DFT results

O vacancy near the interface of GeO2-on-Ge(001) (structure model 2), 1.5 Å into the Ge from interface 1, total charge 0, reaction: Ge-Ge + H2O → Ge-OH + H-Ge / r2SCAN (remark: one path at one site in one model; the products have a lower arrangement; not checked against measurements) / final-state energy relative to the isolated neutral site and gas-phase H2O: 1.00 eV